First-principles data

Compound; Symmetry; System; measured; Method; Remark; Result
Bi2Sb4STe8; Cm; sheet, 1 layer; -; SCAN+rVV10; -; ionization energy 5.14 eV
MgNi4O8; R-3m; N substituting for O (3-fold site), 1 in 16; -; DFT-HSE06; not the ground state; "calculated electronic gap between occupied and empty levels 0.928 eV; total spin magnetic moment of the cell 5 μ_B; maximum spin magnetic moment on a single atom 1.719 μ_B"
Ag-In compound AgIn8; I4/mmm; (100) surface, 19.6 Å film; -; GAM; doubtful: it includes the strain energy of another functional's geometry; surface energy per unit area 0.45 J/m²
MgLaCuP2; P3m1; -; -; DFT-PBEsol; -; "elastic constant C13 55.35 GPa; elastic constant C33 132.9 GPa; elastic constant C44 41.34 GPa; isotropic Poisson ratio (VRH) 0.271; longitudinal acoustic velocity (polycrystalline average) 5.484 km/s; polycrystalline transverse sound velocity 3.072 km/s"
Ti-Ru-Al compound Ti3Ru4Al; -; thin film exposing the (100) face, about 9 Å thick ({110} on the underlying cubic axes); -; DFT-PBEsol; -; calculated band gap 0.00 eV
W-Rh compound WRh3; P63/mmc; Hf_W, 1 in 6; -; r2SCAN+SOC; doubtful: the average over energy may be far from the value at the Fermi level itself, and can even change the other way; density of states N(E) averaged over approximately E_F ± 0.4 eV 0.655 states/eV per atom
lead cadmium sulfide (Pb2CdS3); Immm; (001) surface, 18.2 Å film; -; DFT-PBEsol; -; calculated E_g (direct) 0.796 eV
hafnium titanium silicide (Hf2TiSi2); P4/mbm; -; -; PET-OMat-S (machine-learned potential); -; "G_H 87.87 GPa; isotropic Young's modulus in the Voigt–Reuss–Hill (VRH) scheme 219.8 GPa; elastic constant C11 258.0 GPa; elastic constant C12 76.98 GPa; elastic constant C13 112.7 GPa; elastic constant C33 204.0 GPa"
Fe-Pt-Pd compound FePt4Pd; P4/mmm; -; -; PET-OMat-S (machine-learned potential); -; volume per atom 15.0 Å³/atom
cadmium arsenide (CdAs2); I4122; -; band gap = 1.0 eV (approximate value, crystalline); sX-LDA; -; "calculated largest spacing between adjacent energy levels near the Fermi level 0.657 eV; calculated electronic gap between occupied and empty levels 0.657 eV"
CoNi2Cu2; P-3m1; Mn substituting for Co, 1 in 7; -; HSEsol; doubtful: the cells may be in different spin or electronic states, so their differences needn't come from the stated change; "density of states N(E) averaged over approximately E_F ± 0.4 eV 0.284 states/eV per atom; spin polarisation in the vicinity of the Fermi level -26.05 %; total spin magnetic moment of the cell 27.04 μ_B; maximum spin magnetic moment on a single atom 3.882 μ_B"
Mn-Fe-Al compound MnFe6Al5; Cmmm; (010) surface, 18.0 Å film; -; SevenNet-l3i5 (machine-learned potential); -; surface energy per unit area 1.49 J/m²
AgBa2CuF2Te2; P-4m2; V_Ag[0], 32-atom cell, from the pure elements; -; r2SCAN+rVV10; doubtful: it includes the strain energy of another functional's geometry; formation energy 0.29 eV
C40 CrSi2; -; Re_Si, 1 in 18; -; DFT-r2SCAN; -; "lattice constant a 4.413 angstrom; cell parameter along the c axis 6.328 angstrom; average distance from the dopant site to its 10 nearest neighbors 2.553 angstrom; change in average atomic volume 2.267 %"
AuSb2S2; P-1; Zn substituting for Au, 1 in 6; -; DFT (LDA); -; density of states N(E) averaged over approximately E_F ± 0.4 eV 0.262 states/eV per atom
ordered In0.5Ga0.5As; R3; As_i[0], 32-atom cell, from the pure elements; -; DFT-r2SCAN; -; formation energy 2.33 eV
barium tungsten oxide (Ba2WO5); Pnma; Pd_W, 1 in 4; -; PBEsol+DMFT; -; "largest persistent d-electron local moment in the paramagnet 0.108 μ_B; highest instantaneous on-site magnetic moment of the d electrons 1.220 μ_B"
GaHKP; P3m1; -; -; r2SCANh; -; "calculated largest spacing between adjacent energy levels near the Fermi level 2.883 eV; calculated electronic gap between occupied and empty levels 2.883 eV"
CaCoSb2; P4/nmm; -; -; DFT-PBEsol; -; "density of states N(E) averaged over approximately E_F ± 0.4 eV 0.602 states/eV per atom; spin polarisation in the vicinity of the Fermi level -0.81 %; maximum spin magnetic moment on a single atom 0.575 μ_B"
Al2As2Ga3InSb4; C2; -; -; DFT-r2SCAN; -; "average distance between In and its 6 nearest neighbours 2.983 angstrom; average distance between Al and its 6 nearest neighbours 2.874 angstrom"
Mo-Pt-Cu compound MoPt2Cu; P4/mmm; (110) surface, 7.8 Å film; -; SOGGA; -; density of states N(E) averaged over approximately E_F ± 0.2 eV 0.939 states/eV per atom
zirconium iron boride (ZrFe3B2); P6/mmm; Cu_Fe, 1 in 18; -; HSEsol; -; "density of states N(E) averaged over approximately E_F ± 0.4 eV 0.329 states/eV per atom; spin polarisation in the vicinity of the Fermi level 31.13 %; total spin magnetic moment of the cell 28.61 μ_B; maximum spin magnetic moment on a single atom 2.534 μ_B"
tin lead oxide (Sn5PbO8); P2/m; -; -; DFT-r2SCAN; -; "average distance between Pb and its 6 nearest neighbours 2.201 angstrom; average distance between Sn and its 6 nearest neighbours 2.525 angstrom"
CuPS; Pnma; Se_P, 1 in 8; -; DFT-PBEsol; -; substitutional energy 1.02 eV
Y4Ni2Si3Ge; Cm; -; -; DFT-HSE06; -; calculated band gap 0.00 eV
AlGa3N3P; P3m1; Al_Ga[0] (site 2 of 6), 48-atom cell; -; DFT-r2SCAN; -; density of states N(E) averaged over approximately E_F ± 0.4 eV 0.042 states/eV per atom
HfZrS2Se2; Cm; sheet, 2 layers; -; r2SCAN+D3(BJ); doubtful; conduction band minimum below the vacuum level 5.10 eV
OSiTi3; Cmcm; Br_O, 1 in 6; -; HSEsol; -; density of states N(E) averaged over approximately E_F ± 0.4 eV 0.333 states/eV per atom
PbHfO3; C2/m; (110) surface, 7.5 Å film; -; DFT-r2SCAN; -; surface energy per unit area 0.58 J/m²
Tl3CoCl5; I4/mcm; neutral Tl interstitial, 36-atom cell, from the pure elements; -; DFT-HSE06; doubtful: it includes the strain energy of another functional's geometry; formation energy 1.89 eV
silver cadmium aluminum oxide (AgCd2AlO4); I-42m; Bi_Cd, 1 in 8; -; vdW-DF-cx; doubtful: it includes the strain energy of another functional's geometry; substitutional energy 0.87 eV
Ta-Ni-Al compound TaNiAl2; P4/mmm; (110) surface, 10.0 Å film; -; DFT-HSE06; -; density of states N(E) averaged over approximately E_F ± 0.2 eV 0.373 states/eV per atom